Simulation summary

Mg14ZrAl [Amm2]
functional: r2SCAN
Al NQCC (absolute value): 10.2 MHz
highest-frequency Al NQR line: 3.06 MHz